| formula | space group | method | result |
|---|---|---|---|
| niobium nitride | No. 109 | DFT (r2SCAN) | C11 727 GPa; C12 152 GPa; C13 147 GPa; C33 646 GPa; C44 221 GPa; C66 238 GPa |
| strontium magnesium bismuth antimonide (SrMg2BiSb) | No. 156 | r²SCAN+rVV10 | vibrational free energy at 50 K 25 meV per atom; vibrational free energy at 100 K 19 meV per atom; vibrational free energy at 200 K -5 meV per atom; vibrational free energy at 298 K -40 meV per atom; vibrational free energy at 600 K -191 meV per atom; vibrational free energy at 1000 K -452 meV per atom |